At the RPBE//rev-vdW-DF2 level, bond cleavage in BH3* to yield BH2* and H* on Rh(111) with an acetylacetonate adlayer of 1.9 ligands nm⁻² (1.57 nm² cell, acac: acetylacetonate) (remark: any barrier to entering the layer is left out) shows an E_TS relative to the gas-phase reactant of -1.67 eV.

According to r2SCAN+rVV10//rev-vdW-DF2, HCOOH* → HCOO* + H* on Mo(321) precovered with 2.7 CH2CHCH2/nm² (1.11 nm² of surface per periodic cell) (remark: the same calculation in rev-vdW-DF2 missed its lab check on clean surfaces' barriers; any barrier to entering the layer is left out) has an E_TS relative to the gas-phase reactant of -1.58 eV.

At the optB88-vdW//rev-vdW-DF2 level, the reaction CH3CH(CH3)OH* → CH3CH(CH3)O* + H* on Ru(0001) precovered with 0.6 cymene per nm² (1.59 nm² cell, cymene: p-cymene) (remark: the same calculation in rev-vdW-DF2 missed its lab check on clean surfaces' barriers; any barrier to entering the layer is left out) shows an E_TS relative to the gas-phase reactant of -0.24 eV.

At the r2SCAN+rVV10//rev-vdW-DF2 level, CH3CH(CH3)OH* → CH3CH(CH2)OH* + H* on Ir(111) precovered with 2.9 PF3/nm² (1.03 nm² of surface per periodic cell) (remark: the same calculation in rev-vdW-DF2 missed its lab check on clean surfaces' barriers; any barrier to entering the layer is left out) shows an E_TS relative to the gas-phase reactant of -0.52 eV.